First-principles data

[r2SCAN on HSE06 geometries] silicon, Ta interstitial, charge +1, spin 1, about C3v symmetry, nucleus: Si with 4 Si at 2.34 to 2.46 Å and 1 Ta at 2.81 Å, 2.81 Å from the atom with the most spin, mean of 3 alike (remark: the ground state is unsure; sensitive to the k-mesh; the isotropic part lacks core polarization): isotropic ²⁹Si hyperfine coupling a = -0.27 MHz, axial ²⁹Si hyperfine coupling b (A∥ = a + 2b) = -2.39 MHz